Calculated properties

We ran LDA on Rb2LiCdF6 (Fm-3m) and found that its density of states within about 0.4 eV of the Fermi energy is 0.523 states/eV per atom.